BaSn2O3 (C2/c), (110) surface, 5.0 Å film / HISS+SOC / computed minimum direct band gap 2.779 eV
In6TeS2Se3 (Cm), sheet, 1 layer / HSE06+D3(BJ) / computed minimum direct band gap 2.272 eV / harmonic mean of the directional hole effective masses 0.303 m₀